Simulation summary

At the a study of an altermagnet's splitting in HSE06 (with r²SCAN+U+rVV10's k-mesh correction) level, Cl7CsW2 [P42/mmc] shows a HSE06 mean altermagnetic band splitting of 0.031 eV.
According to a study of an altermagnet's splitting in HSE06 (with r²SCAN's k-mesh correction), PbReO3 [Imma] has a HSE06 mean altermagnetic band splitting of 0.057 eV.
At the a test of r²SCAN+rVV10's magnetic order (no splitting calculated) level, Fe2LiS4V [P-42m] shows a HSE06 mean altermagnetic band splitting of 0.000 eV.
At the a test of r²SCAN+rVV10's magnetic order (no splitting calculated) level, Cl4CoNa2 [Pnma] shows a HSE06 mean altermagnetic band splitting of 0.000 eV.
At the a study of an altermagnet's splitting in HSE06 (with r²SCAN+rVV10's k-mesh correction) level, Cl2Cu [Pca21] shows a HSE06 mean altermagnetic band splitting of 0.011 eV.
At the a test of r²SCAN's magnetic order (no splitting calculated) level, K2OsSbO6 [Imma] shows a HSE06 mean altermagnetic band splitting of 0.000 eV.
According to a study of an altermagnet's splitting in HSE06 (with r²SCAN+U+rVV10's k-mesh correction), CuFeBr4 [P-42c] (remark: from a coarse k-mesh) has a HSE06 mean altermagnetic band splitting of 0.051 eV.
At the a study of an altermagnet's splitting in HSE06 (with r²SCAN+U's k-mesh correction) level, La2Ni2O5 [C2/c] shows a HSE06 mean altermagnetic band splitting of 0.028 eV.
According to a test of r²SCAN's magnetic order (no splitting calculated), F4LiRu [P21/c] has a HSE06 mean altermagnetic band splitting of 0.000 eV.
At the a test of r²SCAN's magnetic order (no splitting calculated) level, Ca2FeLiN2 [I-42m] shows a HSE06 mean altermagnetic band splitting of 0.000 eV.
According to a study of an altermagnet's splitting in HSE06 (with r²SCAN+U's k-mesh correction), F3KTi [Pnma] (remark: from a coarse k-mesh) has a HSE06 mean altermagnetic band splitting of 0.001 eV.
At the a test of r²SCAN+U's magnetic order (no splitting calculated) level, FeMo2NaO8 [C2/c] shows a HSE06 mean altermagnetic band splitting of 0.000 eV.
According to a test of r²SCAN's magnetic order (no splitting calculated), CuF6K3 [P21/c] has a HSE06 mean altermagnetic band splitting of 0.000 eV.
At the a study of an altermagnet's splitting in HSE06 (with r²SCAN's k-mesh correction) level, CuMn2Ti2O6(OH)4 [P21/c] (remark: from a coarse k-mesh) shows a HSE06 mean altermagnetic band splitting of 0.051 eV.
According to a study of an altermagnet's splitting in HSE06 (with r²SCAN+U's k-mesh correction), CoTeO3 [Pnma] has a HSE06 mean altermagnetic band splitting of 0.025 eV.
At the a study of an altermagnet's splitting in HSE06 (with r²SCAN's k-mesh correction) level, FeMnN3Si [Cc] (remark: from a coarse k-mesh) shows a HSE06 mean altermagnetic band splitting of 0.059 eV.
According to a study of an altermagnet's splitting in HSE06 (with r²SCAN+U's k-mesh correction), FeO4Os [P-421m] (remark: from a coarse k-mesh) has a HSE06 mean altermagnetic band splitting of 0.062 eV.
At the a study of an altermagnet's splitting in HSE06 (with r²SCAN+U's k-mesh correction) level, CaMnO2 [C2/c] (remark: from a coarse k-mesh) shows a HSE06 mean altermagnetic band splitting of 0.029 eV.
At the a study of an altermagnet's splitting in HSE06 (with r²SCAN+U+rVV10's k-mesh correction) level, LiFeCl4 [P21/c] shows a HSE06 mean altermagnetic band splitting of 0.037 eV.
According to a study of an altermagnet's splitting in HSE06 (with r²SCAN+U+rVV10's k-mesh correction), Cl4MnNa2 [Pbam] has a HSE06 mean altermagnetic band splitting of 0.003 eV.
According to HSE06 hybrid DFT, Fe4O5 [Cmcm] has a HSE06 mean altermagnetic band splitting of 0.000 eV.
According to a study of an altermagnet's splitting in HSE06 (with r²SCAN+U's k-mesh correction), MnO5Se2 [Pbcn] (remark: from a coarse k-mesh) has a HSE06 mean altermagnetic band splitting of 0.052 eV.
At the a test of r²SCAN+U's magnetic order (no splitting calculated) level, monoclinic WO2 [P21/c] shows a HSE06 mean altermagnetic band splitting of 0.000 eV.
At the a study of an altermagnet's splitting in HSE06 (with r²SCAN's k-mesh correction) level, CrCuF7Sr [C2/c] (remark: from a coarse k-mesh) shows a HSE06 mean altermagnetic band splitting of 0.070 eV.